[PBEsol ΔSCF on r²SCAN+rVV10 geometries] clean RuAl(110), surface Ru atom (bonded to 6 Al and 4 Ru, and to N of the adsorbate; 0.2 Å above the adsorbate-free surface's top heavy atom) beside intact adsorbed NF3, adsorption density 1.00 nm⁻² (remark: its lab check passed, but had no case like this; at best metastable, as a reacted form is lower): ΔEB(Ru 3d5/2) relative to the substrate line = 0.34 eV